DFT results

[DFT (r2SCAN)] Ti6CN (P-31c): mean ε2 of the transitions between bands from 800 to 2500 nm = 36.0, mean absorption of a small sphere in water from 700 to 1350 nm = 4.7 μm² per μm³, mean absorption of a small sphere in water from 400 to 700 nm = 16.1 μm² per μm³
[DFT (r2SCAN)] BaPdGe2 (No. 59): mean ε2 of the transitions between bands from 800 to 2500 nm = 11.8, mean absorption of a small sphere in water from 700 to 1350 nm = 7.4 μm² per μm³, mean absorption of a small sphere in water from 400 to 700 nm = 15.4 μm² per μm³
[DFT (r2SCAN)] Sr2Au3Bi (No. 11): mean ε2 of the transitions between bands from 800 to 2500 nm = 21.6, mean absorption of a small sphere in water from 700 to 1350 nm = 6.6 μm² per μm³, mean absorption of a small sphere in water from 400 to 700 nm = 17.4 μm² per μm³
[DFT (r2SCAN)] Y2AgAl3 (No. 8): mean ε2 of the transitions between bands from 800 to 2500 nm = 34.4, mean absorption of a small sphere in water from 700 to 1350 nm = 5.7 μm² per μm³, mean absorption of a small sphere in water from 400 to 700 nm = 16.0 μm² per μm³